Relaxed structures from a DFT study of these cases:
- Sn on Ga's site with added H near the interface of amorphous Al2O3 on β-Ga2O3(-201)
- Sn on Ga's site near the interface of amorphous Al2O3 on β-Ga2O3(-201)

They can include metastable forms and reference structures, such as a clean host or a free molecule. Learned potentials proposed many of the starting structures, and made any amorphous part.

A periodic cell (Al48Ga59HO162Sn, charge +2), relaxed in r2SCAN:
271
Lattice="10.5862 0 0 0.3246 10.5813 0 0 0 25.3893" pbc="T T T"
Al 0.458 9.923 0.028
Ga 5.972 8.671 0.129
Ga 3.682 6.649 0.214
Ga 9.88 2.248 0.346
Ga 7.827 0.134 0.421
Ga 1.691 4.228 0.44
O 3.377 4.85 0.828
O 5.447 6.936 0.796
O 0.984 2.668 1.095
O 0.396 5.507 1.075
O 7.6 9.071 1.05
O 4.764 9.944 1.106
O 9.589 0.462 1.184
O 3.882 1.905 1.239
O 6.209 4.01 1.157
O 8.389 6.127 1.163
O 6.653 1.424 1.269
O 2.615 7.682 1.286
O 10.488 8.484 1.309
O 1.849 10.423 1.314
O 8.824 3.376 1.418
Ga 6.465 5.875 2.015
Ga 4.346 3.755 2.08
Ga 2.084 1.595 2.225
Ga 1.042 7.177 2.231
Ga 8.696 8.015 2.179
Ga 3.216 9.269 2.155
Ga 5.075 0.785 2.409
Ga 7.277 2.892 2.472
Ga 9.393 4.939 2.468
Ga 10.848 10.108 2.623
O 4.949 5.298 3.136
O 2.776 3.199 3.176
O 7.131 7.348 3.165
O 3.324 0.379 3.295
O 5.513 2.52 3.333
O 9.901 6.71 3.255
O 7.676 4.632 3.354
O 2.071 6.033 3.439
O 4.285 8.191 3.428
O 1.495 8.826 3.401
O 0.64 1.067 3.498
O 9.27 9.436 3.465
O 6.453 10.258 3.523
O 8.325 1.771 3.613
O 10.523 3.935 3.586
Ga 3.789 6.492 3.935
Ga 5.993 8.53 3.995
Ga 7.801 0.097 4.137
Ga 10.018 2.261 4.132
Ga 1.667 4.353 4.058
Ga 3.202 0.523 5.138
Ga 9.762 6.892 5.112
Ga 5.39 2.651 5.178
Ga 7.576 4.773 5.19
Ga 1.387 8.962 5.227
O 4.89 0.975 5.739
O 9.269 5.228 5.748
O 7.074 3.1 5.772
O 0.846 7.298 5.76
O 3.061 9.447 5.773
O 1.507 4.495 5.937
O 3.672 6.608 5.865
O 8.618 8.062 5.947
O 5.866 8.711 5.892
O 7.692 0.271 5.989
O 2.083 1.716 5.976
O 9.891 2.401 5.992
O 4.243 3.839 5.957
O 6.426 5.959 5.951
O 10.805 10.173 5.983
Ga 4.869 5.387 6.921
Ga 1.915 6.24 6.929
Ga 7.06 7.501 6.93
Ga 4.111 8.348 6.916
Ga 0.512 1.146 6.96
Ga 8.121 2.033 6.989
Ga 2.695 3.254 6.958
Ga 10.314 4.152 6.967
Ga 9.235 9.604 6.957
Ga 6.266 10.487 6.95
O 9.328 0.794 7.996
O 6.565 1.447 8.02
O 0.948 2.917 8
O 8.762 3.569 8.013
O 3.12 5.03 7.986
O 0.377 5.667 8.023
O 5.286 7.124 7.967
O 2.543 7.772 7.978
O 7.464 9.243 7.98
O 4.738 9.882 7.981
O 1.539 0.094 8.226
O 5.888 4.346 8.249
O 8.078 6.45 8.218
O 10.258 8.557 8.218
O 3.719 2.219 8.252
Ga 3.255 0.504 8.706
Ga 7.603 4.766 8.744
Ga 9.781 6.87 8.73
Ga 1.381 8.981 8.708
Ga 5.421 2.652 8.769
Ga 9.194 0.946 9.834
Ga 0.818 3.056 9.839
Ga 3.005 5.166 9.819
Ga 5.192 7.278 9.809
Ga 7.346 9.407 9.825
O 0.304 1.386 10.424
O 6.866 7.728 10.429
O 9.029 9.852 10.421
O 2.508 3.514 10.483
O 4.666 5.629 10.479
O 5.862 0.044 10.598
O 3.129 0.635 10.59
O 8.028 2.144 10.623
O 10.222 4.248 10.596
O 7.511 4.913 10.634
O 9.682 7.028 10.623
O 4.026 8.473 10.579
O 1.241 9.101 10.595
O 5.269 2.836 10.677
O 1.899 6.299 10.782
Ga 1.344 0.287 11.605
Ga 3.533 2.309 11.556
Ga 8.697 3.659 11.634
Ga 5.82 4.571 11.571
Ga 0.205 5.787 11.612
Ga 2.46 7.966 11.578
Ga 10.084 8.763 11.62
Ga 4.666 9.99 11.594
Ga 6.497 1.55 11.652
Ga 7.917 6.674 11.676
O 2.016 1.807 12.622
O 2.877 9.645 12.634
O 10.724 10.269 12.632
O 4.727 1.234 12.71
O 6.906 3.322 12.735
O 9.123 5.427 12.733
O 6.36 6.075 12.674
O 8.57 8.185 12.669
O 7.53 0.467 12.832
O 9.701 2.558 12.824
O 4.159 4.1 12.816
O 1.172 4.6 12.808
O 0.733 7.499 12.798
O 5.74 8.97 12.806
O 3.55 7.057 12.926
Ga 9.227 0.876 13.359
Ga 0.801 2.895 13.416
Ga 5.295 7.335 13.449
Ga 7.421 9.376 13.431
Sn 2.738 5.429 13.517
H 4.699 3.986 13.633
Al 2.778 9.726 14.419
Al 4.664 1.181 14.527
Al 6.946 3.334 14.551
Al 9.157 5.5 14.564
Al 0.519 7.684 14.611
O 4.442 10.124 14.908
O 6.298 1.732 14.975
O 8.585 3.877 15.041
O 1.295 0.263 15.116
O 0.231 5.971 15.08
O 9.089 0.984 15.188
O 0.762 2.943 15.234
O 5.635 4.467 15.155
O 2.145 8.225 15.156
O 3.529 2.321 15.343
O 8.015 6.664 15.282
O 5.34 7.348 15.291
O 7.26 9.48 15.263
O 2.896 5.104 15.396
O 9.954 8.773 15.409
Al 6.445 6.051 15.899
Al 1.846 1.704 16.029
Al 7.282 0.678 16.142
Al 9.633 2.741 16.227
Al 4.069 3.84 16.192
Al 5.548 9.045 16.174
Al 10.476 10.367 16.2
Al 8.44 8.298 16.454
Al 1.314 5.152 16.556
O 5.611 0.132 17.033
O 7.943 2.298 17.006
Al 2.318 8.316 16.992
O 0.107 1.391 17.12
O 10.452 4.177 17.212
O 3.938 9.038 17.242
O 6.732 8.072 17.339
O 8.703 10.217 17.251
O 6.93 5.219 17.356
O 1.47 6.786 17.357
O 1.029 9.485 17.438
O 2.601 1.029 17.547
O 2.633 4.132 17.462
O 5.085 3.508 17.695
O 9.293 7.174 17.699
Al 4.08 0.123 17.933
Al 6.974 3.38 18.11
Al 1.064 0.441 18.309
Al 8.19 5.922 18.361
Al 0.306 7.397 18.727
Al 3.796 4.097 18.776
Al 7.782 0.487 18.87
Al 10.189 4.078 18.959
O 8.437 4.232 18.988
Al 6.603 8.238 19.131
O 6.624 1.875 19.151
O 10.686 5.722 19.567
O 2.086 7.891 19.607
O 4.369 0.421 19.669
O 4.156 5.555 19.667
O 7.46 6.771 19.72
O 4.899 8.326 19.709
O 7.533 9.591 19.723
O 9.148 0.662 19.897
O 0.46 2.842 19.859
O 10.285 8.569 19.929
O 1.167 0.149 19.967
O 3.472 2.902 20.018
Al 3.586 7.165 20.136
Al 5.214 2.038 20.287
Al 1.927 3.04 20.842
Al 4.406 9.697 20.811
Al 10.524 1.245 20.929
O 5.804 3.699 20.947
Al 1.221 9.082 20.867
Al 9.05 9.57 20.899
Al 5.024 5.281 21.347
Al 0.318 5.797 21.324
Al 7.978 6.467 21.403
O 1.657 4.636 21.675
O 9.233 5.209 21.836
O 4.079 6.841 21.811
O 2.908 9.398 21.772
O 8.638 8.003 21.932
O 10.595 10.21 21.932
O 5.401 1.451 21.976
O 1.557 1.793 21.968
O 0.905 7.308 21.998
O 6.399 6.217 22.082
O 5.542 9.293 22.089
O 9.488 2.185 22.239
O 8.14 10.526 22.321
Al 6.157 0.044 22.757
Al 5.603 3.112 22.763
O 4.285 4.38 22.758
Al 5.479 7.621 22.84
Al 8.886 3.71 22.904
Al 9.25 0.629 23.23
Al 2.648 4.738 23.177
O 7.186 3.684 23.485
Al 3.098 9.388 23.567
Al 1.735 1.697 23.692
Al 0.978 7.352 23.737
Al 8.622 8.266 23.686
O 6.914 7.942 24.002
O 3.053 0.509 24.105
O 2.062 3.385 24.157
O 2.188 6.111 24.218
O 9.865 7.019 24.238
O 4.262 8.136 24.197
O 1.52 8.934 24.266
O 0.231 1.01 24.367
O 5.266 2.399 24.408
O 9.752 4.123 24.413
O 9.403 9.709 24.411
O 6.199 10.48 24.51
O 8.255 1.658 24.68
Al 4.485 0.955 25.146
Al 6.814 2.866 25.143
Al 9.58 5.638 25.296

A periodic cell (Al48Ga59HO162Sn, charge +2), relaxed in HSE06:
271
Lattice="10.5862 0 0 0.3246 10.5813 0 0 0 25.3893" pbc="T T T"
Al 0.462 9.914 0.037
Ga 5.978 8.677 0.14
Ga 3.683 6.65 0.225
Ga 7.83 0.139 0.441
Ga 9.88 2.233 0.374
Ga 1.69 4.224 0.457
O 3.38 4.85 0.804
O 5.455 6.936 0.773
O 7.614 9.068 1.033
O 0.992 2.653 1.078
O 0.408 5.508 1.063
O 4.767 9.95 1.104
O 9.592 0.457 1.181
O 3.889 1.904 1.245
O 6.21 4.011 1.159
O 8.406 6.131 1.153
O 6.657 1.433 1.261
O 2.617 7.689 1.279
O 10.496 8.483 1.304
O 1.85 10.419 1.312
O 8.816 3.378 1.403
Ga 6.462 5.88 2.01
Ga 4.347 3.759 2.076
Ga 2.086 1.594 2.233
Ga 1.048 7.183 2.236
Ga 8.703 8.015 2.182
Ga 3.218 9.271 2.16
Ga 5.072 0.792 2.422
Ga 7.276 2.899 2.479
Ga 9.387 4.944 2.463
Ga 10.855 10.105 2.628
O 2.766 3.215 3.142
O 4.944 5.308 3.107
O 7.128 7.354 3.137
O 9.907 6.71 3.249
O 3.325 0.38 3.294
O 5.517 2.519 3.329
O 7.68 4.633 3.35
O 2.083 6.031 3.42
O 4.298 8.184 3.408
O 1.499 8.827 3.397
O 9.268 9.443 3.442
O 0.632 1.074 3.476
O 6.465 10.251 3.501
O 8.334 1.764 3.594
O 10.529 3.929 3.557
Ga 3.795 6.493 3.937
Ga 1.666 4.359 4.05
Ga 5.998 8.53 3.993
Ga 7.805 0.098 4.136
Ga 10.018 2.265 4.13
Ga 3.223 0.509 5.146
Ga 9.781 6.875 5.115
Ga 5.413 2.635 5.182
Ga 7.593 4.759 5.195
Ga 1.408 8.946 5.231
O 4.919 0.953 5.712
O 7.102 3.079 5.749
O 9.291 5.206 5.723
O 0.871 7.277 5.733
O 3.088 9.426 5.744
O 3.695 6.596 5.849
O 2.097 1.711 5.948
O 4.264 3.827 5.933
O 1.523 4.484 5.919
O 6.444 5.947 5.939
O 8.636 8.043 5.937
O 5.887 8.696 5.88
O 7.713 0.251 5.979
O 9.901 2.389 5.982
O 10.826 10.157 5.973
Ga 0.531 1.139 6.944
Ga 2.714 3.244 6.936
Ga 4.888 5.373 6.909
Ga 1.931 6.228 6.927
Ga 7.079 7.483 6.927
Ga 4.13 8.34 6.917
Ga 9.252 9.588 6.947
Ga 8.14 2.022 6.994
Ga 10.323 4.142 6.968
Ga 6.285 10.471 6.95
O 2.551 7.775 7.936
O 9.348 0.78 7.984
O 6.583 1.432 7.989
O 0.956 2.906 7.975
O 8.768 3.567 8.003
O 3.146 5.014 7.951
O 0.382 5.659 7.994
O 5.306 7.114 7.957
O 7.48 9.221 7.971
O 4.744 9.885 7.955
O 1.57 0.09 8.188
O 3.748 2.2 8.207
O 5.917 4.322 8.217
O 8.098 6.425 8.208
O 10.279 8.534 8.191
Ga 3.274 0.503 8.716
Ga 9.796 6.856 8.733
Ga 1.396 8.984 8.679
Ga 5.443 2.633 8.751
Ga 7.611 4.754 8.771
Ga 9.24 0.906 9.829
Ga 0.843 3.022 9.818
Ga 3.065 5.106 9.79
Ga 5.239 7.235 9.809
Ga 7.379 9.357 9.822
O 0.341 1.359 10.409
O 2.528 3.465 10.421
O 4.723 5.581 10.439
O 6.908 7.682 10.428
O 9.064 9.812 10.393
O 1.29 9.109 10.543
O 3.161 0.633 10.588
O 8.098 2.095 10.643
O 5.347 2.748 10.629
O 10.265 4.194 10.637
O 9.711 6.984 10.618
O 4.089 8.451 10.569
O 6.233 10.562 10.602
O 7.529 4.88 10.658
O 1.941 6.258 10.677
Ga 2.515 7.919 11.489
Ga 1.392 0.266 11.593
Ga 6.538 1.498 11.619
Ga 3.589 2.34 11.583
Ga 5.803 4.508 11.634
Ga 0.277 5.748 11.578
Ga 10.106 8.756 11.609
Ga 4.684 9.985 11.61
Ga 8.713 3.629 11.652
Ga 7.941 6.634 11.698
O 0.813 7.507 12.545
O 2.034 1.806 12.621
O 4.216 3.904 12.616
O 2.889 9.612 12.618
O 10.742 10.271 12.606
O 4.746 1.13 12.69
O 6.965 3.279 12.711
O 6.37 6.055 12.705
O 8.593 8.173 12.665
O 7.569 0.445 12.845
O 9.161 5.423 12.76
O 5.758 8.955 12.834
O 9.738 2.565 12.889
O 1.232 4.678 12.881
O 3.582 6.968 12.881
Ga 9.263 0.868 13.369
Ga 0.851 2.944 13.366
Sn 3.019 5.21 13.394
Ga 7.441 9.358 13.428
Ga 5.289 7.331 13.461
H 1.101 7.717 13.47
Al 2.657 9.617 14.414
Al 4.636 1.099 14.49
Al 6.871 3.322 14.501
Al 9.117 5.501 14.575
O 6.255 1.708 14.946
O 1.932 8.107 14.867
O 4.344 10.056 14.936
O 8.518 3.866 15.049
O 1.244 0.239 15.14
O 9.069 0.984 15.211
O 0.897 3.02 15.242
O 5.632 4.461 15.191
O 3.539 2.236 15.349
O 2.893 4.957 15.296
O 10.748 5.837 15.276
O 7.964 6.646 15.324
O 5.309 7.345 15.322
O 7.236 9.475 15.277
O 9.917 8.727 15.715
Al 0.598 7.496 15.758
Al 6.386 6.006 15.882
Al 1.884 1.647 15.989
Al 4.093 3.791 16.119
Al 7.194 0.677 16.153
Al 9.458 2.694 16.249
Al 1.229 4.588 16.231
Al 5.439 9.055 16.198
Al 10.455 10.404 16.278
Al 8.288 8.333 16.469
O 5.537 0.176 16.999
O 7.822 2.301 17.007
O 10.607 1.469 17.108
O 10.348 4.061 17.209
O 8.603 10.287 17.308
O 2.561 4.127 17.424
O 6.769 5.227 17.408
O 1.234 7.163 17.399
O 6.654 8.141 17.388
O 3.898 9.134 17.384
O 2.556 1.154 17.599
O 1.038 9.716 17.56
O 5.005 3.464 17.695
O 9.097 7.123 17.731
Al 2.311 8.538 17.837
Al 4.052 0.244 17.944
Al 6.87 3.367 18.105
Al 0.985 0.699 18.389
Al 8.016 5.879 18.402
Al 3.72 4.108 18.74
Al 10.558 7.329 18.723
Al 7.763 0.518 18.899
Al 10.121 4.06 18.943
O 8.363 4.221 18.984
O 6.584 1.883 19.179
Al 6.614 8.281 19.166
O 10.636 5.713 19.567
O 2.304 8.074 19.575
O 4.343 0.456 19.691
O 4.12 5.553 19.674
O 0.45 2.831 19.825
O 7.419 6.787 19.772
O 4.952 8.345 19.779
O 7.556 9.611 19.768
O 9.152 0.684 19.908
O 10.325 8.57 19.927
O 1.166 0.21 20.006
O 3.439 2.935 20.02
Al 3.682 7.176 20.193
Al 5.183 2.063 20.314
Al 1.9 3.053 20.849
Al 4.407 9.729 20.835
Al 1.235 9.149 20.889
Al 9.048 9.596 20.929
Al 10.504 1.261 20.981
O 5.79 3.7 20.971
Al 0.292 5.8 21.334
Al 5.013 5.262 21.38
Al 7.955 6.475 21.446
O 1.626 4.643 21.674
O 9.214 5.214 21.838
O 4.087 6.828 21.85
O 2.908 9.422 21.794
O 8.653 8.008 21.933
O 10.585 10.208 21.937
O 5.392 1.453 21.99
O 1.524 1.826 21.99
O 0.935 7.317 21.951
O 6.385 6.209 22.121
O 5.53 9.311 22.116
O 9.469 2.191 22.253
O 8.14 10.533 22.341
Al 6.156 0.054 22.779
Al 5.592 3.105 22.791
O 4.257 4.359 22.764
Al 8.869 3.714 22.929
Al 5.483 7.635 22.867
Al 2.626 4.74 23.182
Al 9.237 0.643 23.27
O 7.175 3.676 23.499
Al 3.11 9.406 23.59
Al 1.726 1.71 23.715
Al 0.993 7.366 23.706
Al 8.631 8.28 23.692
O 6.925 7.959 23.996
O 3.052 0.528 24.114
O 2.039 3.4 24.161
O 2.193 6.131 24.192
O 9.883 7.026 24.21
O 4.266 8.149 24.202
O 1.522 8.943 24.252
O 0.226 1.009 24.369
O 5.269 2.393 24.423
O 9.744 4.149 24.404
O 9.413 9.712 24.414
O 6.199 10.483 24.521
O 8.262 1.654 24.682
Al 4.489 0.952 25.167
Al 6.815 2.859 25.166
Al 9.599 5.655 25.291

A periodic cell (Al48Ga59HO162Sn, charge +2), relaxed in HSE06:
271
Lattice="10.5862 0 0 0.3246 10.5813 0 0 0 25.3893" pbc="T T T"
Al 0.479 9.927 0.017
Ga 5.991 8.684 0.118
Ga 3.691 6.657 0.211
Ga 7.84 0.147 0.418
Ga 9.888 2.245 0.353
Ga 1.699 4.23 0.437
O 3.384 4.857 0.804
O 5.464 6.943 0.761
O 7.622 9.079 1.024
O 0.998 2.664 1.069
O 0.42 5.518 1.055
O 8.418 6.139 1.142
O 4.779 9.957 1.096
O 9.604 0.463 1.164
O 3.895 1.91 1.236
O 6.214 4.02 1.157
O 6.666 1.439 1.255
O 2.627 7.691 1.277
O 10.503 8.489 1.296
O 1.859 10.424 1.306
O 8.818 3.381 1.397
Ga 6.46 5.885 2.003
Ga 4.347 3.764 2.071
Ga 3.227 9.277 2.147
Ga 2.087 1.6 2.222
Ga 1.052 7.187 2.227
Ga 8.705 8.02 2.168
Ga 5.076 0.795 2.41
Ga 7.277 2.901 2.473
Ga 9.386 4.947 2.452
Ga 10.855 10.107 2.613
O 2.767 3.216 3.147
O 4.942 5.314 3.11
O 7.127 7.359 3.132
O 9.905 6.713 3.245
O 3.324 0.384 3.289
O 5.513 2.524 3.328
O 7.679 4.639 3.346
O 2.077 6.036 3.427
O 4.293 8.19 3.414
O 1.495 8.83 3.396
O 9.269 9.448 3.436
O 0.632 1.077 3.471
O 6.461 10.257 3.505
O 8.33 1.77 3.596
O 10.523 3.933 3.558
Ga 3.789 6.498 3.937
Ga 1.661 4.361 4.049
Ga 5.997 8.533 3.99
Ga 7.804 0.1 4.131
Ga 10.016 2.266 4.127
Ga 3.203 0.507 5.14
Ga 9.768 6.875 5.109
Ga 5.389 2.639 5.179
Ga 7.575 4.762 5.189
Ga 1.39 8.946 5.227
O 4.896 0.957 5.716
O 7.078 3.085 5.749
O 9.273 5.209 5.728
O 0.853 7.279 5.744
O 3.067 9.427 5.756
O 1.506 4.481 5.925
O 3.675 6.596 5.859
O 8.624 8.041 5.945
O 5.871 8.696 5.884
O 7.697 0.249 5.977
O 2.079 1.697 5.97
O 9.886 2.385 5.982
O 4.242 3.824 5.955
O 6.427 5.945 5.952
O 10.809 10.153 5.982
Ga 4.863 5.375 6.921
Ga 1.908 6.227 6.934
Ga 7.061 7.485 6.931
Ga 4.106 8.337 6.923
Ga 6.264 10.469 6.944
Ga 0.508 1.129 6.958
Ga 8.118 2.019 6.984
Ga 2.686 3.241 6.95
Ga 10.302 4.138 6.966
Ga 9.238 9.584 6.953
O 9.321 0.775 7.987
O 6.557 1.433 7.983
O 0.926 2.901 7.985
O 8.742 3.565 7.998
O 3.107 5.02 7.981
O 0.363 5.656 8.01
O 5.277 7.115 7.972
O 2.532 7.766 7.966
O 7.461 9.222 7.973
O 4.724 9.879 7.967
O 1.535 0.072 8.223
O 3.714 2.196 8.225
O 5.884 4.327 8.228
O 8.077 6.43 8.218
O 10.261 8.533 8.219
Ga 3.244 0.496 8.717
Ga 5.416 2.632 8.743
Ga 9.775 6.852 8.746
Ga 1.378 8.964 8.728
Ga 7.585 4.754 8.759
Ga 9.194 0.902 9.829
Ga 0.788 3.033 9.829
Ga 2.991 5.13 9.822
Ga 5.175 7.239 9.823
Ga 7.347 9.353 9.821
O 0.295 1.357 10.41
O 2.476 3.473 10.435
O 6.854 7.686 10.429
O 9.026 9.811 10.413
O 4.655 5.589 10.468
O 3.119 0.611 10.598
O 8.035 2.095 10.616
O 5.301 2.75 10.623
O 10.215 4.219 10.631
O 7.484 4.884 10.645
O 9.677 6.993 10.635
O 4.019 8.412 10.645
O 1.25 9.071 10.612
O 6.189 10.554 10.601
O 1.899 6.26 10.816
Ga 1.336 0.266 11.6
Ga 6.487 1.504 11.614
Ga 3.539 2.326 11.574
Ga 8.662 3.627 11.625
Ga 5.763 4.497 11.618
Ga 2.443 7.914 11.634
Ga 10.07 8.736 11.635
Ga 4.653 9.973 11.603
Ga 0.203 5.761 11.65
Ga 7.892 6.633 11.685
O 1.99 1.787 12.623
O 4.187 3.874 12.625
O 10.699 10.269 12.622
O 4.719 1.156 12.694
O 6.926 3.299 12.712
O 6.321 6.047 12.682
O 8.53 8.17 12.665
O 2.861 9.614 12.665
O 7.504 0.45 12.838
O 9.666 2.548 12.829
O 9.106 5.426 12.757
O 0.672 7.523 12.796
O 5.694 8.942 12.843
O 1.17 4.618 12.88
O 3.484 6.958 13.043
Ga 9.199 0.868 13.353
Ga 0.766 2.894 13.383
Sn 2.952 5.124 13.393
Ga 7.38 9.363 13.413
Ga 5.258 7.3 13.455
Al 2.782 9.785 14.43
Al 4.646 1.233 14.499
Al 6.859 3.392 14.51
Al 9.106 5.5 14.579
Al 0.457 7.66 14.588
O 6.268 1.778 14.982
H 2.809 7.483 14.958
O 4.42 10.178 14.952
O 8.515 3.89 15.061
O 10.744 5.997 15.134
O 2.167 8.194 15.1
O 1.262 0.23 15.152
O 9.069 0.979 15.186
O 0.714 2.909 15.205
O 5.609 4.539 15.192
O 3.489 2.353 15.333
O 2.864 5.141 15.325
O 7.962 6.681 15.286
O 5.285 7.388 15.315
O 7.247 9.49 15.257
O 9.966 8.772 15.435
Al 6.392 6.075 15.914
Al 1.818 1.712 16.006
Al 7.281 0.7 16.116
Al 9.611 2.745 16.193
Al 4.055 3.891 16.16
Al 5.528 9.086 16.196
Al 10.469 10.373 16.225
Al 8.382 8.319 16.399
Al 1.306 5.215 16.535
O 5.621 0.164 17.038
O 7.946 2.275 17.03
O 0.079 1.425 17.114
O 10.471 4.193 17.194
O 8.702 10.22 17.235
O 6.713 8.102 17.338
O 3.942 9.101 17.32
O 6.844 5.236 17.382
O 1.4 6.86 17.413
O 2.666 4.269 17.456
O 1.034 9.561 17.496
O 2.584 1.102 17.551
O 5.064 3.481 17.683
O 9.178 7.154 17.666
Al 2.35 8.379 17.669
Al 4.087 0.215 17.925
Al 6.944 3.368 18.082
Al 1.038 0.547 18.324
Al 8.105 5.899 18.362
Al 10.659 7.335 18.647
Al 7.816 0.531 18.836
Al 3.819 4.138 18.766
Al 10.176 4.081 18.926
O 8.423 4.23 18.948
Al 6.666 8.28 19.123
O 6.635 1.893 19.163
O 2.344 8.07 19.488
O 10.644 5.736 19.558
O 4.374 0.469 19.668
O 4.212 5.584 19.677
O 7.483 6.795 19.73
O 5.003 8.364 19.745
O 7.605 9.62 19.705
O 0.47 2.866 19.839
O 9.192 0.681 19.866
O 10.372 8.559 19.885
O 1.199 0.201 19.969
O 3.483 2.952 20.014
Al 3.722 7.204 20.162
Al 5.231 2.07 20.294
Al 1.935 3.068 20.829
Al 1.27 9.142 20.842
Al 4.447 9.741 20.807
Al 10.538 1.277 20.934
Al 9.091 9.6 20.88
O 5.826 3.712 20.964
Al 0.323 5.814 21.313
Al 5.057 5.287 21.369
Al 8 6.485 21.409
O 1.665 4.661 21.658
O 9.248 5.223 21.832
O 4.123 6.859 21.829
O 2.941 9.419 21.757
O 0.974 7.329 21.931
O 8.69 8.019 21.902
O 10.618 10.217 21.9
O 5.427 1.466 21.975
O 1.56 1.83 21.962
O 6.428 6.235 22.09
O 5.561 9.329 22.097
O 9.496 2.197 22.233
O 8.171 10.533 22.312
Al 6.189 0.067 22.762
Al 5.62 3.12 22.775
O 4.296 4.388 22.758
Al 5.516 7.653 22.842
Al 8.898 3.721 22.913
Al 9.27 0.644 23.233
Al 2.658 4.752 23.166
O 7.201 3.69 23.491
Al 3.135 9.415 23.558
Al 1.748 1.718 23.688
Al 1.019 7.379 23.685
Al 8.659 8.293 23.658
O 6.953 7.973 23.978
O 3.074 0.536 24.092
O 2.063 3.409 24.143
O 2.221 6.143 24.181
O 9.909 7.036 24.191
O 4.296 8.168 24.186
O 1.55 8.954 24.236
O 0.248 1.018 24.35
O 5.288 2.409 24.411
O 9.764 4.152 24.402
O 9.438 9.72 24.392
O 6.223 10.497 24.509
O 8.276 1.661 24.669
Al 4.507 0.965 25.15
Al 6.835 2.873 25.155
Al 9.615 5.67 25.277
